Calculated properties

[r²SCAN] MnSb4Se7 (C2/m), neutral Se vacancy (next to 1 Mn and 3 Sb), 36-atom cell (remark: not the ground state): average nearest-neighbor outward relaxation at the defect site = -0.112 Å, maximum host-atom displacement = 0.466 Å
[GGA-PBEsol] Mn2FeB2 (P4/mbm), (101) facet, 6.4 Å thick: specific surface energy = 3.51 J/m²
[r²SCAN] Pd14InSb (P4/mmm), neutral Pd vacancy (site 4 of 5), 32-atom cell: average nearest-neighbor outward relaxation at the defect site = -0.033 Å, maximum host-atom displacement = 0.046 Å
[MACE-MPA-0 (machine-learned potential)] GaAl2B2N5 (Imm2), (010) facet, 7.1 Å thick: specific surface energy = 2.44 J/m²
[GGA-PBEsol] MoPt2-type WPt2: mean atomic volume = 15.0 Å³/atom
[GGA-PBEsol] NbPtB (Cmcm), neutral B vacancy, 30-atom cell: average DOS within approximately ±0.4 eV of the Fermi level = 0.460 states/eV per atom
[optB88-vdW] Ba2SbTe5 (I4mm), As substituting for Sb, 1 in 4 (remark: doubtful: it includes the strain energy of another functional's geometry): substitutional energy = 0.25 eV
[HISS] MgHfSn2 (R-3m): computed VBM–CBM gap = 0.00 eV
[r²SCAN] Y2RhAl4Ge2 (I4/mmm): average DOS within approximately ±0.2 eV of the Fermi level = 0.242 states/eV per atom
[HSE] InTe (I4/mcm), (101) facet, 8.1 Å thick: ionisation energy = 4.46 eV
[DFT-LDA] TaV3Ga2C2 (P3m1): average DOS within approximately ±0.4 eV of the Fermi level = 0.550 states/eV per atom
[r²SCAN] Y2Fe3Al (R-3m), neutral interstitial O (O_i), pure-element reservoirs, 24-atom supercell: formation enthalpy = -3.56 eV
[r²SCAN] rhombohedral CaC6, (10-10) facet, 6.2 Å thick (remark: doubtful): average DOS within approximately ±0.2 eV of the Fermi level = 0.237 states/eV per atom
[HSE] GdPdAl, (10-10) thin film, ~12 Å thick, outermost Gd replaced by Sc: computed VBM–CBM gap = 0.00 eV
[GGA-PBEsol] Pb3SnO6 (R-3): compression modulus = 105 GPa
[r²SCAN] Pu2SOF2 (P-4m2): largest local spin magnetic moment μ_spin = 5.028 μ_B